Computed values

We ran r²SCAN+rVV10 on the reaction Si-C + H2S → Si-SH + H-C of one molecule with one Si-C bond in a-SiCN:H (39 at.% H, Si$_{36}$N$_{22}$C$_{28}$H$_{54}$) (at one 1.92 Å bond picked for a low transition state, with the attacked Si bonded to 2 N and 2 C, and the leaving C to 1 H and 3 Si at angles of 93°, 102° and 146° to the bond, in the product) (remark: the glass is a bond-switching model) and found that its interatomic distance from the attacked Si center to the leaving-group C is 3.03 Å, its internuclear distance r between the attacked silicon and the sulfur of the attacking molecule is 2.20 Å, its r(S_mol···H_transferred) is 2.05 Å and its r(leaving C···transferred H) is 1.09 Å.